Computed values

Calculations on gaseous SiCl3Br⁻ (doublet, anion of: bromotrichlorosilane) with ωB97X-D3(BJ) yield a max. bond angle Cl-Si-Cl of 103 degrees.